Calculated properties

We ran r²SCAN on triclinic ordered Hf₀.₇₅Zr₀.₂₅O₂ [P1] and found that its volumetric mass density is 9.00 g/cc, its signed distance to the hull of all other phases (positive above) is 0 meV atom⁻¹ and its cohesive energy is 7.75 eV/atom.
We ran r²SCAN on monoclinic Zr₂Ti₃Si₄ [P2₁/c] and found that its volumetric mass density is 4.99 g/cc, its signed distance to the hull of all other phases (positive above) is -76 meV atom⁻¹, its cohesive energy is 5.86 eV/atom and its DOS at EF is 0.56 per eV per atom.
When Heusler TiMnCo₂ [Fm3̄m] is calculated with r²SCAN, the volumetric mass density is 7.33 g/cc, the signed distance to the hull of all other phases (positive above) is -27 meV atom⁻¹, the cohesive energy is 4.72 eV/atom and the DOS at EF is 0.36 per eV per atom.
When BaAg6Ge2 [P4/mmm] is calculated with r2SCAN+rVV10, the volumetric mass density is 8.50 g/cc, the signed distance to the hull of all other phases (positive above) is 42 meV atom⁻¹, the cohesive energy is 3.44 eV/atom and the DOS at EF is 0.30 per eV per atom.
We ran r2SCAN+rVV10 on tetragonal BaZn₂As₂ and found that its volumetric mass density is 6.13 g/cc, its signed distance to the hull of all other phases (positive above) is 27 meV atom⁻¹, its cohesive energy is 3.16 eV/atom and its DOS at EF is 0.01 per eV per atom.
We ran r2SCAN+rVV10 on beta-Nb2N [P-31m] and found that its volumetric mass density is 8.26 g/cc, its signed distance to the hull of all other phases (positive above) is -151 meV atom⁻¹, its cohesive energy is 7.22 eV/atom and its DOS at EF is 0.37 per eV per atom. Measurements on Nb2N (hexagonal, P63/mmc) find a density of 8.31 g/cm³ (theoretical (X-ray) density).
When tetragonal Bi₂PdO₄ [P4/ncc] is calculated with r²SCAN, the volumetric mass density is 8.77 g/cc, the signed distance to the hull of all other phases (positive above) is -16 meV atom⁻¹ and the cohesive energy is 3.94 eV/atom. Experiment gives it a density of 8.93 g/cm³ (tetragonal, Bi2CuO4 type, X-ray density, X-ray diffraction).
We ran r²SCAN on pyrochlore Er₂Ti₂O₇ and found that its volumetric mass density is 7.14 g/cc and its signed distance to the hull of all other phases (positive above) is -8 meV atom⁻¹. Measurements on it find a density of 7000 kg/m³.
When orthorhombic Tl₂PdSe₂ [Pbam] is calculated with r2SCAN+rVV10, the volumetric mass density is 8.82 g/cc, the signed distance to the hull of all other phases (positive above) is -4 meV atom⁻¹, the cohesive energy is 3.34 eV/atom and the DOS at EF is 0.08 per eV per atom.
When orthorhombic ThHf₄N₆ [Cmcm] is calculated with r2SCAN+rVV10, the volumetric mass density is 12.36 g/cc, the signed distance to the hull of all other phases (positive above) is -13 meV atom⁻¹, the cohesive energy is 7.63 eV/atom and the DOS at EF is 0.27 per eV per atom.
We ran r²SCAN on monoclinic TiPbSi [C2/c] and found that its volumetric mass density is 7.17 g/cc, its signed distance to the hull of all other phases (positive above) is 540 meV atom⁻¹, its cohesive energy is 4.05 eV/atom and its DOS at EF is 0.58 per eV per atom.
We ran vdW-DF-cx on Sb3Se2S [P-3m1] and found that its volumetric mass density is 5.84 g/cc, its signed distance to the hull of all other phases (positive above) is 9 meV atom⁻¹ and its DOS at EF is 0.04 per eV per atom.